Calculated properties

LuLaRu6Si4 in P6/mmm, (0001)-plane biaxial strain: -3%, cell clamped out of plane by DFT-PBEsol => computed bandgap energy 0.0 eV
h-BN in P63/mmc, uniaxially strained by -1.5% along [1-100] by GW (G0W0@PBE) => computed bandgap energy 5.1 eV [experiment: unstrained BN (hexagonal, P63/mmc): band gap 6.4 eV (approximate)]
tetragonal BiOI in P4/nmm by WC => computed bandgap energy 1.5 eV [experiment: band gap 1.89 eV]
KPdF3 in Pm-3m by HSEsol => computed bandgap energy 0.0 eV
Ba2HgFeS4 in P4/mmm by DFT-PBE => computed bandgap energy 0.0 eV
Ge2SbAsTe5 in P3m1 by rev-vdW-DF2 (remark: doubtful: the k-points may have missed a band edge, or a crossing of bands) => computed bandgap energy 0.2 eV
SnF2 in Fm-3m by PBE0@PBE => computed bandgap energy 5.1 eV
VW3 in Cmmm, (001)-plane biaxial strain: +1%, cell clamped out of plane by PBE+SOC => computed bandgap energy 0.0 eV